[hybrid DFT (HSE06)] rhombohedral AgBiSe2 in R-3m: minimum vertical separation between the two lowest conduction bands near the CBM (HSE06, up to 5 eV) = 1.50 eV, HSE06 mean effective mass m* of the heavier charge carrier = 0.26 m0, directional contrast between electrons and holes in HSE06 = 4.2
[hybrid DFT (HSE06)] Ca2TiS4 in Pbam, carriers: electrons: minimum vertical separation between the two lowest conduction bands near the CBM (HSE06, up to 5 eV) = 0.00 eV
[hybrid DFT (HSE06)] InSiPSe in P6₃mc, hexagonal: minimum vertical separation between the two lowest conduction bands near the CBM (HSE06, up to 5 eV) = 0.00 eV, limited density-of-states mass m_d for electrons with the HSE06 hybrid functional = 2.25 m0
[hybrid DFT (HSE06)] ScAsSe₂S in Pnma, orthorhombic: minimum vertical separation between the two lowest conduction bands near the CBM (HSE06, up to 5 eV) = 0.08 eV, limited density-of-states mass m_d for electrons with the HSE06 hybrid functional = 0.74 m0
[hybrid DFT (HSE06)] LuCuZn₂Te₃Se in R3m, rhombohedral, carriers: electrons: minimum vertical separation between the two lowest conduction bands near the CBM (HSE06, up to 5 eV) = 1.35 eV, limited density-of-states mass m_d for electrons with the HSE06 hybrid functional = 1.51 m0
[hybrid DFT (HSE06)] ZnAs₂Cl₂ in R3̄m, rhombohedral: minimum vertical separation between the two lowest conduction bands near the CBM (HSE06, up to 5 eV) = 0.90 eV
[hybrid DFT (HSE06)] ZnSnP₂ in P4̄m2, tetragonal: minimum vertical separation between the two lowest conduction bands near the CBM (HSE06, up to 5 eV) = 0.62 eV
[hybrid DFT (HSE06)] Cd5SeS4 in R3m: minimum vertical separation between the two lowest conduction bands near the CBM (HSE06, up to 5 eV) = 1.05 eV, limited density-of-states mass m_d for electrons with the HSE06 hybrid functional = 0.16 m0
[hybrid DFT (HSE06)] wurtsalt ZnZrN₂ in P3m1, trigonal: minimum vertical separation between the two lowest conduction bands near the CBM (HSE06, up to 5 eV) = 1.63 eV
[hybrid DFT (HSE06)] alpha-GeSe: minimum vertical separation between the two lowest conduction bands near the CBM (HSE06, up to 5 eV) = 0.09 eV, limited density-of-states mass m_d for electrons with the HSE06 hybrid functional = 0.61 m0
[hybrid DFT (HSE06)] LiBeP in Pnma, orthorhombic: minimum vertical separation between the two lowest conduction bands near the CBM (HSE06, up to 5 eV) = 0.00 eV, limited density-of-states mass m_d for electrons with the HSE06 hybrid functional = 2.05 m0
[hybrid DFT (HSE06)] CuHg₂GaS₄ in I4̄, tetragonal: minimum vertical separation between the two lowest conduction bands near the CBM (HSE06, up to 5 eV) = 2.22 eV
[hybrid DFT (HSE06)] MnAlSi in P4/nmm, tetragonal: minimum vertical separation between the two lowest conduction bands near the CBM (HSE06, up to 5 eV) = 0.65 eV
[hybrid DFT (HSE06)] ZrSe₂S in P2₁/m, monoclinic, carriers: electrons: minimum vertical separation between the two lowest conduction bands near the CBM (HSE06, up to 5 eV) = 0.15 eV, limited density-of-states mass m_d for electrons with the HSE06 hybrid functional = 0.76 m0
[hybrid DFT (HSE06)] Sn₅PoTe₄ in R3m, rhombohedral: minimum vertical separation between the two lowest conduction bands near the CBM (HSE06, up to 5 eV) = 0.37 eV
[hybrid DFT (HSE06)] In2Se3 in Cm, carriers: both: minimum vertical separation between the two lowest conduction bands near the CBM (HSE06, up to 5 eV) = 0.08 eV, HSE06 hole effective mass along the lightest direction = 0.34 m0, largest principal hole effective mass (HSE06) = 4.04 m0, assured HSE06 hole DOS effective mass = 2.21 m0, hole Fermi surface complexity factor (HSE06) = 5.3, assured HSE06 complexity factor for holes = 4.9
[hybrid DFT (HSE06)] BeGaAsTe in Pmn2₁, orthorhombic: minimum vertical separation between the two lowest conduction bands near the CBM (HSE06, up to 5 eV) = 0.00 eV
[hybrid DFT (HSE06)] GeSi11C12 in P-4m2, carriers: electrons: minimum vertical separation between the two lowest conduction bands near the CBM (HSE06, up to 5 eV) = 0.00 eV
[hybrid DFT (HSE06)] Pb₁₂Bi₂Se₁₅ in I4/m, tetragonal, carriers: electrons: minimum vertical separation between the two lowest conduction bands near the CBM (HSE06, up to 5 eV) = 0.54 eV